We ran r2SCAN+rVV10 on the reaction Hf(NMe2)4 → C8H23HfN4* + H* (by C-H scission; Hf(NMe2)4 = tetrakis(dimethylamido)hafnium) at a full inhibitor layer of methoxytrimethylsilane (bound by SiMe3(OMe) → SiC4H11O* + ½ H2; 2.5 per nm²), less one molecule per cell, on bare Ru(0001) (1.57 nm² cell) (remark: an unconfirmed saddle; the inhibitors move aside, over an unknown barrier) and found that its Bader charge of the reacting Ru atom at the transition state is 0.06 e, its Bader charge of the reacting C atom at the transition state is 0.24 e and its Bader charge of the reacting H atom at the transition state is -0.01 e.